Within B3LYP-D4/C-PCM with no outer waters, [As(C₆H₄O₂)(OH)₄]− in water (octahedral, singlet, ligand bound by 2 phenolic O; ligand, in any protonation state: catecholate) is found to have a shortest bond length from As to the ligand's phenolic O of 1.901 Å, a longest bond length from As to the ligand's phenolic O of 1.917 Å, a shortest bond length from As to hydroxide of 1.817 Å and a longest bond length from As to hydroxide of 1.844 Å.